First-principles data

DFT (LDA) gives a B dopant on a Si site (site 3 of 6) in triclinic ordered Si₀.₅Ge₀.₅ (P1, no. 1) (substituted fraction x = 1/12) (remark: doubtful: it includes the strain energy of another functional's geometry) a substitution energy of 0.86 eV.
DFT (LDA) predicts that a Ga dopant on an In site (next to 1 As and 3 P) in orthorhombic In₆P₅As (C222, no. 21) (substituted fraction x = 1/12) (remark: doubtful: it includes the strain energy of another functional's geometry) has a substitution energy of -0.23 eV.
PET-MAD-S 1.6 (machine-learned potential) gives Ga substituting for Ge (site 1 of 4) in Sn3Ge4SeTe6 (Cm) (1 in 12) a substitution energy of -0.38 eV.
DFT-r2SCAN gives Na substituting for Hf in C15 HfW2 (Fd-3m) (1 in 8) a substitution energy of 4.86 eV.
AM05 predicts that a Zn dopant on an Al site (next to 3 As and 1 Sb) in rhombohedral ordered AlAs₀.₅Sb₀.₅ (R3m, no. 160) (substituted fraction x = 1/14) (remark: doubtful: it includes the strain energy of another functional's geometry) has a substitution energy of 0.75 eV.
MACE-MPA-0 (machine-learned potential) gives Fe substituting for Zn in Zn4SeS3 (P-43m) (1 in 16) a substitution energy of 1.47 eV.
MACE-MPA-0 (machine-learned potential) predicts that a Ge dopant on an Al site in C15 CaAl₂ (substituted fraction x = 1/16) has a substitution energy of -0.26 eV.
DFT (LDA) gives a Bi dopant on a Se site (next to 1 Pt and 2 Sn) in monoclinic SnPtSe₄ (P2/m, no. 10) (substituted fraction x = 1/16) (remark: doubtful: it includes the strain energy of another functional's geometry) a substitution energy of 1.01 eV.
SCAN predicts that an In dopant on a Si site in willemite-II silicon nitride (substituted fraction x = 1/12) (remark: doubtful: it includes the strain energy of another functional's geometry) has a substitution energy of 5.02 eV.
DFT-PBE predicts that S substituting for N (next to 3 Si) in Zr3Si3N8 (R3) (1 in 16) (remark: doubtful: it includes the strain energy of another functional's geometry) has a substitution energy of 1.28 eV.
DFT-PBE gives Sn substituting for Sb (next to 1 Ga and 3 In) in InGa2AsSb2 (P3m1) (1 in 8) a substitution energy of 0.53 eV.
RPBE gives Br substituting for Se (next to 1 Mg and 3 Zn) in MgZnSe2 (P3m1) (under -0.8% of biaxial strain in the (0001) plane, 1 in 18) (remark: doubtful: it includes the strain energy of another functional's geometry) a substitution energy of 1.56 eV.
DFT-PBE gives a Ge dopant on a P site in monoclinic Ga₃PAs₂ (Cm, no. 8) (substituted fraction x = 1/6) a substitution energy of 1.38 eV.
DFT-PBEsol gives an Al dopant on a Cu site in tetragonal CuS (copper(II) sulfide) (P4₂/mmc, no. 131) (substituted fraction x = 1/16) a substitution energy of -0.92 eV.
r2SCAN+rVV10 predicts that a Hf dopant on a Bi site (site 2 of 3) in rhombohedral Bi₃SbTe₆ (R3m, no. 160) (substituted fraction x = 1/12) has a substitution energy of -1.19 eV.
DFT-r2SCAN gives a Mn dopant on a Cu site in cuprite (cuprous oxide) (substituted fraction x = 1/32) a substitution energy of -0.48 eV.
PET-OMat-S (machine-learned potential) predicts that a Se dopant on a Cl site in rhombohedral RbCl (rubidium chloride) (R-3m, no. 166) (doped at 1 in 16, biaxially strained by +1% in the (111) plane) has a substitution energy of 3.15 eV.
DFT-r2SCAN predicts that a Si dopant on a C site (site 3 of 3) in triclinic Hf₂Ti₄C₃N₃ (P1, no. 1) (substituted fraction x = 1/6) has a substitution energy of 3.78 eV.
PBE+D3(BJ) predicts that a C dopant on a N site (next to 3 Al and 1 Ga) in trigonal ordered Ga₁.₅Al₀.₅NP (P3m1, no. 156) (substituted fraction x = 1/8) (remark: doubtful: it includes the strain energy of another functional's geometry) has a substitution energy of 1.74 eV.
SevenNet-0 (machine-learned potential) gives a N dopant on an O site (site 3 of 6) in trigonal La₃YO₆ (P3m1, no. 156) (substituted fraction x = 1/18) a substitution energy of 4.84 eV.
DFT (LDA) predicts that a Sn dopant on a Ga site in rhombohedral ordered Ga₀.₅Al₁.₅O₃ (R3, no. 146) (substituted fraction x = 1/4) has a substitution energy of 3.67 eV.
DFT-PBE predicts that an Ag dopant on a Zn site in rhombohedral ordered Cd₀.₅Zn₀.₅Se₀.₅Te₀.₅ (R3m, no. 160) (substituted fraction x = 1/7) (remark: doubtful: it includes the strain energy of another functional's geometry) has a substitution energy of 1.06 eV.
PET-OMAD-S+D3(BJ) (machine-learned potential) gives a Hg dopant on a Ga site in trigonal ordered CuIn₀.₅Ga₀.₅O₂ (P-3m1, no. 164) (substituted fraction x = 1/4) a substitution energy of 4.26 eV.
PET-OMat-S+D3(BJ) (machine-learned potential) gives substitutional Cl in trigonal selenium (substituted fraction x = 1/27) a substitution energy of -0.23 eV.